DFT results

Crystal	Method	Remark	Rate constant k_hop(25 °C) per path, easiest direction [s⁻¹]	Rate constant k_hop(100 °C) per path, easiest direction [s⁻¹]	Rate constant k_hop(250 °C) per path, easiest direction [s⁻¹]	Rate constant k_hop(400 °C) per path, easiest direction [s⁻¹]
Ag/Au(111) (single adatom, 1.5% biaxial compression)	transition-state theory on RPBE with r2SCAN+rVV10's prefactor	not checked against measurements; only a scale, as the barrier is under 3 kT	1.2e+11	2e+11	3.6e+11	4.9e+11